Simulation summary

Compound, System, Method, Remark, Quadrupole coupling C_Q of ⁷¹Ga [MHz], Field-gradient asymmetry η
amorphous InGaZnO4 with a low mass density of 4.75 g cm⁻³, "Ga atom (bonded to 4 O; 2.78 Å from the defect) at an O vacancy holding two H (charge +2; as one H on metal and a hydroxyl; the missing O was bonded to 1 Ga and 2 Zn; nearest metals Ga at 1.8 Å, Zn at 2.5 Å, Zn at 2.8 Å, In at 3.1 Å and Ga at 3.7 Å)", r2SCAN, "such values missed their lab check; a learned potential made the glass; the sign means little, as η is near 1", -14.8, 0.94